First-principles data

Q: What does DFT-r2SCAN give for a Ta-vacancy complex (TaRh–VRh) in rhodium (Rh) (at the lowest point of the migration energy curve) (remark: a rival form or path lies close; the same calculation in PBEsol missed its lab check)?
A: The relaxation volume ΔV_rel is -1.6 Å3.

Task: estimate the DFT-r2SCAN result for F on O's site next to a vacancy of Ga in beta-Ga2O3 [C2/m] (in its lowest form at each charge) (remark: not checked against measurements).
Answer: relaxation volume in charge state -2 with the Fermi level at the valence band maximum -0.8 Å3, V_rel (q = -2, EF = CBM) -15.2 Å3, strain derivative of the defect formation energy, dE_f/dε, for biaxial tension in the (001) plane, q = -2, EF at the VBM 153 meV/% and slope of defect formation energy vs. tensile strain, uniaxial stress along [100], charge -2, Fermi level at the valence band edge -63 meV/%

Task: estimate the DFT-r2SCAN result for a Pd vacancy (VPd) in palladium monosilicide (PdSi) [Pnma].
Answer: relaxation volume in a 192-site supercell -6.8 Å3 and shortest vacancy–Si distance 2.26 angstrom

Q: What does DFT-HSE06 give for N on O's site next to a vacancy of O in theta-Al2O3 [C2/m] (in its lowest form at each charge) (remark: not checked against measurements)?
A: The relaxation volume in charge state -1 with the Fermi level at the valence band maximum is 1.6 Å3, the V_rel (q = -1, EF = CBM) is -5.7 Å3, the strain derivative of the defect formation energy, dE_f/dε, for biaxial tension in the (001) plane, q = -1, EF at the VBM is -17 meV/% and the slope of defect formation energy vs. tensile strain, uniaxial stress along [100], charge -1, Fermi level at the valence band edge is -47 meV/%.

Task: estimate the DFT-r2SCAN result for interstitial Al in HfO2 [Pca21] (in the lowest form on its migration path) (remark: energies and stresses disagree on it; not checked against measurements).
Answer: relaxation volume in charge state +1 with the Fermi level at the valence band maximum 11.1 Å3 and V_rel (q = +1, EF = CBM) 12.9 Å3

Q: What does DFT-HSE06 give for an interstitial Ta atom (Ta_i) in gallium nitride (GaN) (lowest-energy configuration for each charge state) (remark: the same atoms are lower as another defect; not checked against measurements)?
A: The relaxation volume in charge state +3 with the Fermi level at the valence band maximum is 22.9 Å3, the V_rel (q = +3, EF = CBM) is 41.2 Å3, the strain derivative of the defect formation energy, dE_f/dε, for biaxial tension in the (001) plane, q = +3, EF at the VBM is -535 meV/%, the minimum ∂E_form/∂ε over orientations, uniaxial tension along [100] with lateral relaxation, charge state +3, Fermi level at Ev is -188 meV/% and the max ∂E_form/∂ε for [100] uniaxial stress, tension positive, maximum taken over orientations, charge state q = +3, εF = VBM is -179 meV/%.

Task: estimate the DFT-r2SCAN result for Ni on Al's site in CuAl [C2/m] (the 4i Al site whose nearest neighbor is Cu at 2.50 Å, cell with β = 125°).
Answer: relaxation volume in a 240-site supercell -4.1 Å3, d_min(defect–Cu) 2.50 angstrom, off-center displacement of the Ni defect atom 0.13 angstrom and Bader charge on the Ni point-defect atom -0.33 e

Task: estimate the DFT-HSE06 result for a carbon divacancy (VC–VC) in 3C-silicon carbide [F-43m] (lowest-energy configuration for each charge state) (remark: not checked against measurements).
Answer: relaxation volume in charge state +2 with the Fermi level at the valence band maximum -2.5 Å3, V_rel (q = +2, EF = CBM) -3.4 Å3, lowest (most negative or least positive) strain derivative of the formation energy among defect orientations, (001) biaxial tension, charge state +2, Fermi level at the valence band maximum 17 meV/%, max. slope of formation energy vs. (001) biaxial tensile strain across orientational variants of the defect, q = +2, EF = VBM 112 meV/%, minimum ∂E_form/∂ε over orientations, uniaxial tension along [110] with lateral relaxation, charge state +2, Fermi level at Ev -116 meV/% and max ∂E_form/∂ε for [110] uniaxial stress, tension positive, maximum taken over orientations, charge state q = +2, εF = VBM 134 meV/%

Q: What does DFT-PBEsol give for substitutional Sn (SnPt) in platinum (Pt) (remark: this method missed its lab check)?
A: The relaxation volume ΔV_rel is 3.9 Å3, the dE_f/dε for biaxial strain in the (111) plane, tension positive is -55 meV/% and the ∂E_form/∂ε for [100] uniaxial loading with free lateral relaxation, tensile strain positive is -12 meV/%.

Q: What does DFT-HSE06 give for Hf substituting for Zn (HfZn) in zinc oxide (ZnO) (lowest-energy configuration for each charge state) (remark: not checked against measurements)?
A: The relaxation volume in charge state +2 with the Fermi level at the valence band maximum is 12.3 Å3, the V_rel (q = +2, EF = CBM) is 17.5 Å3, the strain derivative of the defect formation energy, dE_f/dε, for biaxial tension in the (001) plane, q = +2, EF at the VBM is -186 meV/% and the slope of defect formation energy vs. tensile strain, uniaxial stress along [100], charge +2, Fermi level at the valence band edge is -52 meV/%.

Task: estimate the DFT-HSE06 result for Pt substituting for Al (PtAl) in aluminum nitride (AlN) (lowest-energy configuration for each charge state) (remark: not checked against measurements).
Answer: relaxation volume in charge state +1 with the Fermi level at the valence band maximum 5.4 Å3, V_rel (q = +1, EF = CBM) 12.4 Å3, strain derivative of the defect formation energy, dE_f/dε, for biaxial tension in the (001) plane, q = +1, EF at the VBM -124 meV/% and slope of defect formation energy vs. tensile strain, uniaxial stress along [100], charge +1, Fermi level at the valence band edge -44 meV/%

Q: What does DFT-PBEsol give for F substituting for Pt in an off-center position in platinum silicide (PtSi) [Pnma] (remark: the crystal distorts easily, so it may depend on the cell)?
A: The relaxation volume in a 192-site supercell is 0.4 Å3, the d_min(defect–Si) is 1.82 angstrom, the off-center displacement of the F defect atom is 1.08 angstrom and the Bader charge on the F point-defect atom is -0.97 e.

Task: estimate the DFT-r2SCAN result for Al on Si's site in NiSi2 [Fm-3m] (remark: the real crystal may never be dilute in its defects).
Answer: relaxation volume in a 192-site supercell 0.2 Å3, d_min(defect–Ni) 2.39 angstrom and Bader charge on the Al point-defect atom 2.20 e

Q: What does DFT-r2SCAN give for Y substituting for Si (YSi) in beta-silicon nitride (lowest-energy configuration for each charge state) (remark: not checked against measurements)?
A: The relaxation volume in charge state +1 with the Fermi level at the valence band maximum is 8.1 Å3 and the V_rel (q = +1, EF = CBM) is 10.4 Å3.

Task: estimate the DFT-r2SCAN result for an O self-interstitial (O_i) in C-type yttrium oxide (lowest-energy configuration for each charge state) (remark: not checked against measurements).
Answer: relaxation volume in charge state +1 with the Fermi level at the valence band maximum 8.6 Å3 and V_rel (q = +1, EF = CBM) 13.0 Å3

Task: estimate the DFT-r2SCAN result for an interstitial Cl atom (Cl_i) in nickel monosilicide (NiSi) [Pnma] (remark: a host atom left its site as it relaxed; another form has nearly the same energy).
Answer: relaxation volume in a 192-site supercell 25.5 Å3, d_min(defect–Ni) 2.20 angstrom and Bader charge on the Cl point-defect atom -0.92 e

Task: estimate the DFT-HSE06 result for the N-vacancy pair (NAs–VAs) in gallium arsenide (GaAs) (lowest-energy configuration for each charge state).
Answer: relaxation volume in charge state -1 with the Fermi level at the valence band maximum -53.1 Å3, V_rel (q = -1, EF = CBM) -72.0 Å3, lowest (most negative or least positive) strain derivative of the formation energy among defect orientations, (001) biaxial tension, charge state -1, Fermi level at the valence band maximum 174 meV/%, max. slope of formation energy vs. (001) biaxial tensile strain across orientational variants of the defect, q = -1, EF = VBM 453 meV/%, minimum ∂E_form/∂ε over orientations, uniaxial tension along [110] with lateral relaxation, charge state -1, Fermi level at Ev 72 meV/% and max ∂E_form/∂ε for [110] uniaxial stress, tension positive, maximum taken over orientations, charge state q = -1, εF = VBM 222 meV/%

Task: estimate the DFT-r2SCAN result for a B self-interstitial (B_i) in zinc-blende boron nitride (lowest-energy configuration for each charge state) (remark: not checked against measurements).
Answer: relaxation volume in charge state +1 with the Fermi level at the valence band maximum 11.3 Å3, V_rel (q = +1, EF = CBM) 11.9 Å3, lowest (most negative or least positive) strain derivative of the formation energy among defect orientations, (001) biaxial tension, charge state +1, Fermi level at the valence band maximum -557 meV/%, max. slope of formation energy vs. (001) biaxial tensile strain across orientational variants of the defect, q = +1, EF = VBM -191 meV/%, minimum ∂E_form/∂ε over orientations, uniaxial tension along [110] with lateral relaxation, charge state +1, Fermi level at Ev -280 meV/% and max ∂E_form/∂ε for [110] uniaxial stress, tension positive, maximum taken over orientations, charge state q = +1, εF = VBM -96 meV/%

Task: estimate the DFT-r2SCAN result for the N-H pair (N_Ge–H_i) in germanium (Ge) (lowest-energy configuration for each charge state).
Answer: V_rel (q = 0) -10.1 Å3, strain derivative of the formation energy in charge state 0 under tensile biaxial strain in the (001) plane 59 meV/%, strain sensitivity of the defect formation energy under [110] uniaxial tensile stress, signed minimum over orientations (q = 0) -31 meV/% and highest slope of formation energy vs. tensile strain among defect orientations, uniaxial stress along [110], charge 0 89 meV/%

Task: estimate the DFT-PBEsol result for In on Co's site in B20 CoSi [P213] (remark: not checked against measurements).
Answer: relaxation volume ΔV_rel 13.8 Å3, dE_f/dε for biaxial strain in the (001) plane, tension positive -253 meV/% and ∂E_form/∂ε for [100] uniaxial loading with free lateral relaxation, tensile strain positive -91 meV/%

Q: What does DFT-r2SCAN give for an Al self-interstitial (Al_i) in Re2Al [I4/mmm] (mixed Al-Re split interstitial at Re site, most stable configuration found)?
A: The relaxation volume in a 96-site supercell is 19.2 Å3 and the Bader net charge of the aluminum interstitial is 1.90 e.

Q: What does DFT-HSE06 give for Sr substituting for Hf (SrHf) in HZO (HfZrO4) [Pc] (chemically ordered alloy, most stable configuration at every charge state) (remark: not checked against measurements)?
A: The relaxation volume in charge state -2 with the Fermi level at the valence band maximum is 14.9 Å3, the V_rel (q = -2, EF = CBM) is 11.4 Å3, the strain derivative of the defect formation energy, dE_f/dε, for biaxial tension in the (001) plane, q = -2, EF at the VBM is -253 meV/% and the slope of defect formation energy vs. tensile strain, uniaxial stress along [100], charge -2, Fermi level at the valence band edge is -31 meV/%.

Q: What does DFT-HSE06 give for Al on Si's site next to interstitial Na in diamond cubic Si [Fd-3m] (in its lowest form at each charge)?
A: The V_rel (q = 0) is 18.8 Å3, the strain derivative of the formation energy in charge state 0 under tensile biaxial strain in the (001) plane is -144 meV/%, the strain sensitivity of the defect formation energy under [110] uniaxial tensile stress, signed minimum over orientations (q = 0) is -72 meV/% and the highest slope of formation energy vs. tensile strain among defect orientations, uniaxial stress along [110], charge 0 is -63 meV/%.

Q: What does DFT-HSE06 give for the N-vacancy pair (NO–VIn) in IGZO (InGaZnO4) [P2/m] (ordered-cation model, ground-state structure for each q) (remark: not checked against measurements)?
A: The V_rel (q = 0) is 9.0 Å3.